Calculated properties

formula	symmetry	functional	energy of mixing from SiC and GeC in the F-43m structure [meV/atom]
SiGe$_3$C$_4$	P-43m	GFN1-xTB (tight binding)	-57.52